{"formula": "ScInSe2", "sg": "P63/mmc", "xc": "DFT (LDA)", "remark": "doubtful: the gap is so narrow that the bands may be crossed or inverted", "calculated min. direct gap [eV]": 0.836}
{"formula": "KBiSTe", "sg": "R3m", "xc": "AFQMC", "E_coh [eV/atom]": 3.015}
{"formula": "LiCu2P2", "sg": "I4/mmm", "xc": "DFT-PBEsol", "formation energy per atom [eV/atom]": -0.4}
{"formula": "RbBe2F5", "sg": "C2", "case": "[010]–[100] shear strain: +1.5%", "xc": "DFT-r2SCAN", "calculated band-gap energy [eV]": 8.2}